First-principles data

r2SCAN meta-GGA predicts that Hg3WO6 [R-3] has a net spin moment of 0.0 Bohr magnetons per atom.
r²SCAN+rVV10 gives F6HfSn [C2/m, #12] a net spin moment of 0.0 Bohr magnetons per atom.
PBE0 predicts that AlF6Li2Na [Pna2_1, #33] has a net spin moment of 0.0 Bohr magnetons per atom.
HSE06 hybrid DFT predicts that Ag6F27Lu7 [P-6, #174] has a net spin moment of 0.0 Bohr magnetons per atom.
DFT (PBE) predicts that H6K2LiNi [Fm-3m, #225] has a net spin moment of 0.0 Bohr magnetons per atom.
r²SCAN+rVV10 gives Bi2HfO4Se [P4/nbm, #125] a net spin moment of 0.0 Bohr magnetons per atom.
r²SCAN+rVV10 gives B6Bi2O9S3 [P-1, #2] a net spin moment of 0.0 Bohr magnetons per atom.
r²SCAN+U gives Ca3MnO4 [P2/c, #13] a net spin moment of 0.0 Bohr magnetons per atom.
HSEsol predicts that Cl2S2TiZn [P-3m1, #164] has a net spin moment of 0.0 Bohr magnetons per atom.
r²SCAN+U gives CrMn2O6Tc [P1, #1] (remark: the magnetic order is undecided) a net spin moment of 0.9 Bohr magnetons per atom.
r²SCANh gives HfZr2O6 [Immm] a net spin moment of 0.0 Bohr magnetons per atom.
r²SCAN+U predicts that Cl6KMn4N [Pma2, #28] has a net spin moment of 0.0 Bohr magnetons per atom.
r²SCAN+D3 gives As5Te7I [Cm] a net spin moment of 0.0 Bohr magnetons per atom.
r2SCAN meta-GGA predicts that Ba3MgMn2O6 [C2, #5] has a net spin moment of 0.0 Bohr magnetons per atom.
DFT (PBE) predicts that Co2Ge [Pnma, #62] has a net spin moment of 0.4 Bohr magnetons per atom.
DFT (PBEsol) predicts that H6ReZr2 [I4/mmm, #139] has a net spin moment of 0.0 Bohr magnetons per atom.
r2SCAN meta-GGA predicts that LaAu2Sn2 [P4/nmm] has a net spin moment of 0.0 Bohr magnetons per atom.
DFT (PBE) gives rutile-type O2Si a net spin moment of 0.0 Bohr magnetons per atom.
r2SCAN meta-GGA gives Ir3TeI3Br4 [P3m1] a net spin moment of 0.0 Bohr magnetons per atom.
HSE06 hybrid DFT gives CsS3Ta [P6_3/mmc, #194] a net spin moment of 0.0 Bohr magnetons per atom.
r2SCAN meta-GGA gives Co2Ge2Sc [I4/mmm, #139] a net spin moment of 0.0 Bohr magnetons per atom.
r2SCAN meta-GGA gives FeSe4Zn3 [P-4m2, #115] a net spin moment of 0.0 Bohr magnetons per atom.
r²SCAN+U predicts that Fe3O6Ta [P1, #1] has a net spin moment of 0.3 Bohr magnetons per atom.
DFT (PBEsol) predicts that CaLu2O4 [Cmcm] has a net spin moment of 0.0 Bohr magnetons per atom.
r2SCAN meta-GGA predicts that BiCaF7 [P2_12_12, #18] has a net spin moment of 0.0 Bohr magnetons per atom.
r2SCAN meta-GGA predicts that Pt2SbSn [P-6m2, #187] has a net spin moment of 0.0 Bohr magnetons per atom.
r²SCAN+rVV10 gives LiMnNaS2 [P3m1, #156] a net spin moment of 0.0 Bohr magnetons per atom.
r2SCAN meta-GGA gives KS2Sb [C2/c, #15] a net spin moment of 0.0 Bohr magnetons per atom.
r²SCAN+rVV10 gives H3Ni2O4 [Cm, #8] (remark: the magnetic order is undecided) a net spin moment of 0.0 Bohr magnetons per atom.
r2SCAN meta-GGA gives CdNaSb [P4/nmm, #129] a net spin moment of 0.0 Bohr magnetons per atom.
r2SCAN meta-GGA predicts that AlO5ScSr2 [Ima2, #46] has a net spin moment of 0.0 Bohr magnetons per atom.
r2SCAN meta-GGA predicts that AlGeY [Cmcm, #63] has a net spin moment of 0.0 Bohr magnetons per atom.